With PET-OMAD-S (machine-learned potential), we obtain for In2GaAlP3Sb (Cm) (+1% biaxial strain in the (001) plane) an energy relative to the unstrained cell of 1.279 meV/atom and a mean in-plane stress, positive in tension of 0.828 GPa.

Calculations on Cu2ZnSiS4 (Pc) (-0.75% biaxial strain in the (001) plane) with DFT-r2SCAN yield an energy relative to the unstrained cell of 1.012 meV/atom and a mean in-plane stress, positive in tension of -1.212 GPa.

Calculations on cubic KTO (+1.5% strain along [110], no Poisson relaxation) with DFT-r2SCAN yield an energy relative to the unstrained cell of 3.054 meV/atom and a uniaxial stress, positive in tension of 5.492 GPa.

Calculations on MoNiAl<sub>2</sub> (Fm-3m, No. 225) (+2% (001) biaxial strain) with MACE-MPA-0 (machine-learned potential) yield an energy relative to the unstrained cell of 6.275 meV/atom and a mean in-plane stress, positive in tension of 3.852 GPa.